Formula  Symmetry  System  Method  Remark  E_surf [J m-2]
Ca2Ru2O7  Fd-3m  (311) surface  DFT-r2SCAN  may be polar  1.49